Computed values

At the r2SCAN+U level, MoTaCa2O6 in P2_1/c, No. 14 shows a nearest neighbours (Ta–O) of 1.98 Å, a nearest neighbours (Mo–O) of 2.12 Å and a nearest neighbours (Ca–O) of 2.32 Å. According to r2SCAN meta-GGA, RbClO2 in Cmcm, No. 63 has a nearest neighbours (Cl–O) of 1.57 Å and a nearest neighbours (Rb–O) of 2.95 Å. According to r2SCAN meta-GGA, V2SrTl2O7 in R32, No. 155 has a nearest neighbours (V–O) of 1.69 Å, a nearest neighbours (Sr–O) of 2.53 Å and a nearest neighbours (Tl–O) of 2.59 Å. At the r2SCAN meta-GGA level, CeTlRbF6 in P4_2nm, No. 102 shows a nearest neighbours (Ce–F) of 2.16 Å, a nearest neighbours (Tl–F) of 2.70 Å and a nearest neighbours (Rb–F) of 2.72 Å. At the r2SCAN meta-GGA level, VMnRuGa in P4mm shows a nearest neighbours (V–Mn) of 2.59 Å and a nearest neighbours (Ru–Ga) of 2.60 Å. According to r2SCAN+rVV10, SnTiF6 in P2/c, No. 13 has a nearest neighbours (Ti–F) of 1.80 Å and a nearest neighbours (Sn–F) of 2.16 Å. According to r2SCAN meta-GGA, CaCuAs in P63/mmc has a nearest neighbours (Cu–As) of 2.40 Å and a nearest neighbours (Ca–Cu) of 3.12 Å. According to r2SCAN+rVV10, Tl2SeBr6 in I4/m, No. 87 has a nearest neighbours (Se–Br) of 2.57 Å and a nearest neighbours (Tl–Br) of 3.43 Å. At the r2SCAN meta-GGA level, Ir3Rh12Mn in P4/mmm, No. 123 shows a nearest neighbours (Rh–Ir) of 2.68 Å, a nearest neighbours (Rh–Rh) of 2.68 Å and a nearest neighbours (Mn–Rh) of 2.69 Å. At the r2SCAN+rVV10 level, NH4OsCl6 in P-1 shows a nearest neighbours (N–H) of 1.03 Å and a nearest neighbours (Os–Cl) of 2.29 Å. At the r2SCAN meta-GGA level, RhLa2P in Amm2, No. 38 shows a nearest neighbours (Rh–P) of 2.87 Å and a nearest neighbours (La–Rh) of 3.02 Å. At the r2SCAN meta-GGA level, Pt2PdMg3 in P4/mmm, No. 123 shows a nearest neighbours (Mg–Pt) of 2.72 Å and a nearest neighbours (Mg–Pd) of 2.74 Å. According to r2SCAN meta-GGA, Cu2SF in R-3m, No. 166 has a nearest neighbours (Cu–F) of 1.90 Å and a nearest neighbours (Cu–S) of 2.31 Å. At the r2SCAN+rVV10 level, C19H16ClNO in P-1, No. 2 shows a nearest neighbours (C–H) of 1.08 Å, a nearest neighbours (C–N) of 1.29 Å, a nearest neighbours (C–O) of 1.35 Å, a nearest neighbours (C–C) of 1.37 Å and a nearest neighbours (C–Cl) of 1.74 Å. At the r2SCAN meta-GGA level, nickel cobalt sulfide in P4_122, No. 91 shows a nearest neighbours (Co–S) of 2.20 Å and a nearest neighbours (Ni–S) of 2.29 Å. According to r2SCAN+rVV10, CdAt3 in C2 has a nearest neighbours (Cd–At) of 2.89 Å and a nearest neighbours (At–At) of 3.10 Å.